| compound | case | method | remark | initial-state Zn 1s binding-energy shift (relative to its element's mean in the defect-free film) [eV] | initial-state Zn 1s binding-energy shift (relative to the same atom without the defect) [eV] |
|---|---|---|---|---|---|
| Ga-Zn-O in the amorphous phase (Ga:Zn at. ratio 1:5) | Zn atom (bonded to 5 O; 3.84 Å from the defect) at an O vacancy (charge +2; the missing O was bonded to 1 Ga and 3 Zn; nearest metals Zn at 1.8 Å, Zn at 2.1 Å, Zn at 2.3 Å, Ga at 2.5 Å and Zn at 3.2 Å) | DFT (r2SCAN) | not checked against measurements; a learned potential made the glass; without the cell's charged background, about 0.2 eV higher per unit of positive charge; with the core hole its sign may differ | -0.09 | 0.17 |